crystal & case & method & remark & E(singlet) − E(triplet) [kJ mol⁻¹] \\
\hline
gaseous Ni(SiH3)(dmap) & dmap: 1-dimethylamino-2-propoxide & PBE0-D3(BJ)//ωB97X-D3(BJ) & the singlet is spin-contaminated, so the true gap may be twice this & 35.4 \\